[vdW-DF-cx] AgPt (P4/mmm) (remark: doubtful: the cell and its end members may not have kept one structure): energy of mixing from Pt and Ag in the Fm-3m structure = 60.96 meV/atom